Simulation summary

MACE-MPA-0 (machine-learned potential) predicts that monoclinic Ca2Co3FeP2Si2 (space group C2) has a transverse speed of sound in a polycrystal of 3.823 km/s and an elastic Debye temperature of 512.7 K.

PBEsol predicts that Sr2PtO4 (space group Cmmm) has a transverse speed of sound in a polycrystal of 2.662 km/s and an elastic Debye temperature of 347.7 K.

PET-OMAD-S (machine-learned potential) gives Ir3Sn2Pb (space group R32) a transverse speed of sound in a polycrystal of 1.771 km/s and an elastic Debye temperature of 220.1 K.

MACE-MPA-0 (machine-learned potential) predicts that TaNbCr4C4N2 (space group Imm2) has a transverse speed of sound in a polycrystal of 3.938 km/s and an elastic Debye temperature of 623.9 K.